DFT results

At the PET-MAD (a learned potential) level, a Σ3(112) grain boundary in Mo with O in hole 3 shows a segregation energy per defect of -1.67 eV, a boundary energy of -1.61 J/m² and an excess volume of 0.564 Å. According to PET-MAD (a learned potential), a Σ17(223) grain boundary in Ir with H in hole 2 and C in hole 3 and N for its roomy atom and P for its tight atom has a segregation energy per defect of -0.697 eV, a boundary energy of -0.277 J/m² and an excess volume of 1.19 Å.